BaSrZrSnO$_6$ (F$\bar{4}$3m, cubic) by LAK => mean electron effective mass 0.46 electron masses
ordered Hf$_{0.25}$Ti$_{0.75}$O$_2$ (I$\bar{4}$2m, tetragonal) by MACE-MPA-0 (machine-learned potential) => volume 10.6 Å³ per atom
WMo$_2$N$_3$ (P$\bar{3}$m1, trigonal) by PET-OMAD-S (machine-learned potential) => volume 9.8 Å³ per atom
LiZnC$_{12}$ (P6/mmm, hexagonal), biaxially strained by +0.8% in the (11$\bar{2}$0) plane by r²SCAN => density of states within about 0.4 eV of the Fermi level 0.127 states/eV per atom